Simulation summary

SiMe3(NMe2) adsorbed on α-cristobalite SiO2(101) with 4.9 OCH3 per nm², coverage 0.61 per nm², reacted: split into SiC3H9 (on O) and C3H9N (with CH3 from the surface, unbound), 1 Si-N bond opened; RPBE-D3//r2SCAN+rVV10 (remark: not checked against measurements; other products may be lower); reactive adsorption energy E_ads vs. gas-phase adsorbate (more negative = stronger binding): -1.63 eV